Computed values

Q: What does HSE06 (partly with r2SCAN force constants) + T-matrix and Boltzmann transport give for a $\mathrm{Mg_{C}}$ center in beta-silicon carbide (charge +4, Mg relaxed off the site, like an interstitial beside a vacancy, no free-carrier scattering, 1e20 defects/cm³) (remark: the same calculation in r2SCAN missed its lab check on dopants that give free carriers; the defect's scattering is probably a little low; may not be converged in the phonon mesh; from a small supercell, whose images affect the defect strongly)?
A: The κ$_{ph}$ at 300 K for a 20 nm phonon-boundary scattering length is 26.8 W m⁻¹ K⁻¹, the κ$_{ph}$ at 300 K for a 100 nm phonon-boundary scattering length is 52.3 W m⁻¹ K⁻¹ and the κ$_{ph}$ at 300 K for a 1000 nm phonon-boundary scattering length is 80.3 W m⁻¹ K⁻¹.